Calculated properties

1. Si3≡C• hollow-site adatom near the SiO2/4H-SiC interface, polar faces, model 3, 0.5 Å into the amorphous SiO2 from interface 1, the Si face, (0001), of 4H-SiC against SiO2, total charge 0, reaction: C• + H2 → C-H + H: HSE06 hybrid DFT (remark: one path at one site in one model; the products have a lower arrangement; this method missed its lab check) EFS relative to neutral DB + H2(g) 0.06 eV